Simulation summary

Formula  Case  Method  Remark  Result
aqueous-phase reaction of HF with SiH(NH₂)₂–NHSiH₃ (hydrogen-rich nitride or polysilazane cluster model) that breaks the Si–N bond  explicit solvation by 3 further H2O, 1 mol dm⁻³ etchant, by an associative mechanism  ωB97M-V/SMD//B3LYP-D4  this method missed its lab check; in ωB97M-V/SMD it lies below a neighboring minimum, so is no barrier from that side  TS2 free energy referenced to the free reactants (H-transfer step, T = 25 °C) -8.6 kJ mol⁻¹; relative Gibbs energy of TS4 (hydrogen transfer, 25 °C, separated reactants taken as zero) -29.3 kJ mol⁻¹
the aqueous cleavage of the Si-Si bond of Si(AsH2)(SiH3)(OH)-SiH3 (a cluster model of silicon with arsenic) by water  3 further explicit waters, in pure water, direct path with no adduct  ωB97M-V/SMD//B3LYP-D4  this method missed its lab check; in ωB97M-V/SMD it lies below a neighboring minimum, so is no barrier from that side  free energy at 25 °C of the second activated complex (3 hydrogen transfers) relative to the sum of the individual reactant free energies 91.1 kJ mol⁻¹
hydrolytic cleavage of the Ge-Ge bond of GeH₂(GeH₃)-GeH₃ in liquid water (cluster model for Ge)  3 additional explicit water molecules, pure water, direct pathway without an adduct  ωB97M-V/C-PCM//B3LYP-D4  this method missed its lab check; in ωB97M-V/SMD it lies below a neighboring minimum, so is no barrier from that side  TS2 free energy referenced to the free reactants (H-transfer step, T = 25 °C) 165.0 kJ mol⁻¹
cleavage of the B–O bond by H₃PO₄ in water for the B(OH)₂-OB(OH)₂ cluster model of B₂O₃  explicit solvation by 3 further H2O, 1 mol dm⁻³ etchant, by an associative mechanism  ωB97M-V/SMD//B3LYP-D4  this method missed its lab check; in ωB97M-V/SMD it lies below a neighboring minimum, so is no barrier from that side  TS2 free energy referenced to the free reactants (H-transfer step, T = 25 °C) 42.9 kJ mol⁻¹
aqueous reaction Si(NHSiH₃)F₂-NHSiH₃ + HF + H₃O⁺ (Si–N cleavage, silicon nitride cluster model)  3 additional explicit water molecules, 1 M preassociated etchant, associative pathway  ωB97M-V/SMD//B3LYP-D4  this method missed its lab check; in ωB97M-V/SMD it lies below a neighboring minimum, so is no barrier from that side  TS2 free energy referenced to the free reactants (H-transfer step, T = 25 °C) 26.8 kJ mol⁻¹; Gibbs energy of the Si–O bond-forming transition state TS4 referenced to infinitely separated reactants at 25 °C -17.2 kJ mol⁻¹
the aqueous oxidation of the Ga-P bond of GaCl2(H2O)-PH2 (a cluster model of GaP) by Br2  3 further explicit waters, etchant at 1 mol/L, multistep oxidation  ωB97M-V/C-PCM//B3LYP-D4  this method missed its lab check; in ωB97M-V/SMD it lies below a neighboring minimum, so is no barrier from that side; includes the metal's uptake of water; the metal may hold too few waters  ΔG(isolated reactants → transition state 2) for cleavage of the Ga–P bond at 25 °C -149.8 kJ mol⁻¹
breaking of the Si-O bond by H2O attack on Si(CH₃)₂F-OSiH₃ (a molecular model of low-k organosilicate) in aqueous media  microsolvated by 3 additional waters, in pure water, associative channel  DLPNO-CCSD(T)/CBS//B3LYP-D4 plus ωB97M-V/SMD solvation  this method missed its lab check; in ωB97M-V/SMD it lies below a neighboring minimum, so is no barrier from that side  free energy of the second transition state (Si–O bond breaking and hydrogen transfer) with respect to the isolated reactants at 25 °C 99.8 kJ mol⁻¹
Si-N cleavage by F⁻(aq) + NH₄⁺(aq) in Si(NH₂)₂(OH)-NHSiH₃ (SiN cluster model)  3 additional explicit water molecules, 1 M preassociated etchant, associative pathway  ωB97M-V/C-PCM//B3LYP-D4  this method missed its lab check; in ωB97M-V/SMD it lies below a neighboring minimum, so is no barrier from that side  TS2 free energy referenced to the free reactants (H-transfer step, T = 25 °C) 28.9 kJ mol⁻¹; free energy of the H-transfer transition state TS3 relative to the isolated reactants at 25 °C 4.2 kJ mol⁻¹
the aqueous cleavage of the Si-O bond of Si(OH)3-OSi(OH)3 (a cluster model of SiO2) by water (helped by H3PO4)  3 further explicit waters, etchant at 1 mol/L, associative path  PBE0-D3(BJ)/SMD//B3LYP-D4  this method missed its lab check; in ωB97M-V/SMD it lies below a neighboring minimum, so is no barrier from that side  TS2 free energy referenced to the free reactants (H-transfer step, T = 25 °C) 76.2 kJ mol⁻¹
cleavage of the Y–O bond by HF in water for the Y(OH)F(H₂O)-OY(OH)₂(H₂O) cluster model of Y₂O₃  pathway with the entering group first bound to the metal, at 1 M etchant with 3 more explicit waters  r²SCAN-D4/SMD//B3LYP-D4  this method missed its lab check; in ωB97M-V/SMD it lies below a neighboring minimum, so is no barrier from that side; includes the metal's uptake of water; the metal may hold too few waters; forms with a further bridge, which can be much lower, were left out  free energy at 25 °C of the second activated complex (2 hydrogen transfers) relative to the sum of the individual reactant free energies -94.3 kJ mol⁻¹
aqueous reaction Si(NH₂)₃-NHSiF₃ + HF + H₃O⁺ (Si–N cleavage, silicon nitride cluster model)  3 additional explicit water molecules, 1 M preassociated etchant, associative pathway  PBE0-D3(BJ)/SMD//B3LYP-D4  this method missed its lab check; in ωB97M-V/SMD it lies below a neighboring minimum, so is no barrier from that side  free energy at 25 °C of the second activated complex (2 hydrogen transfers) relative to the sum of the individual reactant free energies -41.7 kJ mol⁻¹
aqueous cleavage of the Si-Ge bond of Si(OSiH3)(GeH3)2-GeH3 (a cluster model of SiGe under its native oxide) by F⁻  explicit solvation by 3 further H2O, 1 mol dm⁻³ etchant, by an associative mechanism  LC-ωPBE-D3(BJ)/SMD//B3LYP-D4  this method missed its lab check; no saddle was found, so a constrained structure stands in for it  ΔG(isolated reactants → transition state 2) for cleavage of the Si–Ge bond at 25 °C 71.7 kJ mol⁻¹
the aqueous cleavage of the Si-N bond of Si(NH2)3-NHSi(NH2)3 (a cluster model of silicon nitride) by OH⁻  3 further explicit waters, etchant at 1 mol/L, associative path  PBE0-D3(BJ)/SMD//B3LYP-D4  this method missed its lab check; in ωB97M-V/SMD it lies below a neighboring minimum, so is no barrier from that side  TS2 free energy referenced to the free reactants (H-transfer step, T = 25 °C) 35.6 kJ mol⁻¹
cleavage of the Ge–O bond by HF in water for the GeH₂(SiH₃)-OH cluster model of SiGe  explicit solvation by 3 further H2O, 1 mol dm⁻³ etchant, by an associative mechanism  ωB97M-V/SMD//B3LYP-D4  this method missed its lab check; no saddle was found, so a constrained structure stands in for it  ΔG(isolated reactants → transition state 2) for cleavage of the Ge–O bond at 25 °C 12.8 kJ mol⁻¹
the aqueous cleavage of the Ge-H bond of GeH(SiH3)F-H (a cluster model of SiGe) by OH⁻  3 further explicit waters, etchant at 1 mol/L, associative path  ωB97M-V/C-PCM//B3LYP-D4  this method missed its lab check; no saddle was found, so a constrained structure stands in for it; in ωB97M-V/SMD it lies below a neighboring minimum, so is no barrier from that side  ΔG(isolated reactants → transition state 2) for cleavage of the Ge–H bond at 25 °C 86.4 kJ mol⁻¹
the aqueous cleavage of the Si-N bond of Si(NH2)2(OH)-NHSiH3 (a cluster model of silicon nitride) by water (helped by NH3)  3 further explicit waters, etchant at 1 mol/L, associative path  LC-ωPBE-D3(BJ)/SMD//B3LYP-D4  this method missed its lab check; in ωB97M-V/SMD it lies below a neighboring minimum, so is no barrier from that side  TS2 free energy referenced to the free reactants (H-transfer step, T = 25 °C) 44.3 kJ mol⁻¹; relative Gibbs energy of TS4 (hydrogen transfer, 25 °C, separated reactants taken as zero) 29.6 kJ mol⁻¹
reaction in water in which HF, acting with acetic acid, cleaves the Si–O bond of a Si(OSiH₃)₃-OH cluster used to model SiO₂  3 additional explicit water molecules, 1 M preassociated etchant, associative pathway  LC-ωPBE-D3(BJ)/SMD//B3LYP-D4  this method missed its lab check; in ωB97M-V/SMD it lies below a neighboring minimum, so is no barrier from that side  TS2 free energy referenced to the free reactants (H-transfer step, T = 25 °C) 38.8 kJ mol⁻¹
the aqueous cleavage of the Ge-O bond of Ge(OH)3-OSiH3 (a cluster model of SiGe's oxide) by HF2⁻ with NH4⁺  3 further explicit waters, etchant at 1 mol/L, its parts already together, associative path  LC-ωPBE-D3(BJ)/SMD//B3LYP-D4  this method missed its lab check; in ωB97M-V/SMD it lies below a neighboring minimum, so is no barrier from that side  TS2 free energy referenced to the free reactants (H-transfer step, T = 25 °C) 19.7 kJ mol⁻¹
Si–O cleavage by HF at Si(OH)₂-O in the Si(OH)₂O(SiH₂O)₂ ring (strained-SiO₂ cluster model, aqueous)  explicit solvation by 3 further H2O, 1 mol dm⁻³ etchant, by an associative mechanism  PBE0-D3(BJ)/SMD//B3LYP-D4  this method missed its lab check; in ωB97M-V/SMD it lies below a neighboring minimum, so is no barrier from that side  free energy of the second transition state (Si–O bond breaking and hydrogen transfer) with respect to the isolated reactants at 25 °C 45.0 kJ mol⁻¹
cleavage of the Ga–As bond by aqueous OH⁻ in the GaCl₂(H₂O)-AsH₂ cluster model of GaAs  microsolvated by 3 additional H2O, c(etchant) = 1 mol/L, bond hydrolysis  ωB97M-V/SMD//B3LYP-D4  this method missed its lab check; in ωB97M-V/SMD it lies below a neighboring minimum, so is no barrier from that side; includes the metal's uptake of water; the metal may hold too few waters  TS2 free energy referenced to the free reactants (H-transfer step, T = 25 °C) 21.0 kJ mol⁻¹
reaction in which HF cleaves the Zr–N bond of Zr(OH)₃-NHZr(OH)₃, a model fragment of an oxidised zirconium nitride surface, in an aqueous medium  pathway with the entering group first bound to the metal, at 1 M etchant with 3 more explicit waters  r²SCAN-D4/SMD//B3LYP-D4  this method missed its lab check; no saddle was found, so a constrained structure stands in for it; includes the metal's uptake of water; the metal may hold too few waters; forms with a further bridge, which can be much lower, were left out  ΔG(isolated reactants → transition state 2) for cleavage of the Zr–N bond at 25 °C -121.4 kJ mol⁻¹
silicon–chlorine bond cleavage by HF in aqueous media on a halogen-etched silicon surface modeled as a Si(SiH₃)₃–Cl cluster  explicit solvation by 3 further H2O, 1 mol dm⁻³ etchant, by an associative mechanism  r²SCAN-D4/SMD//B3LYP-D4  this method missed its lab check; no saddle was found, so a constrained structure stands in for it  ΔG(isolated reactants → transition state 2) for cleavage of the Si–Cl bond at 25 °C 63.9 kJ mol⁻¹
aqueous cleavage of the Si-O bond of Si(OH)2-O in the ring Si(OH)2O(Si(OH)2O) (a cluster model of strained SiO2) by acid hydrolysis with H3O⁺  explicit solvation by 3 further H2O, 1 mol dm⁻³ etchant, by an associative mechanism  ωB97M-V/C-PCM//B3LYP-D4  this method missed its lab check; the vibrations don't confirm a saddle; probably too high, as the hydronium must stay beside the bond  free energy of the second transition state (Si–O bond breaking and 2 hydrogen transfers) with respect to the isolated reactants at 25 °C 54.0 kJ mol⁻¹
cleavage of the Si–Ge bond by aqueous H₂F₃⁻ in the SiH₂(GeH₃)-GeH₃ cluster model of SiGe  explicit solvation by 3 further H2O, 1 mol dm⁻³ etchant, by an associative mechanism  PBE0-D3(BJ)/SMD//B3LYP-D4  this method missed its lab check; no saddle was found, so a constrained structure stands in for it  ΔG(isolated reactants → transition state 2) for cleavage of the Si–Ge bond at 25 °C 97.9 kJ mol⁻¹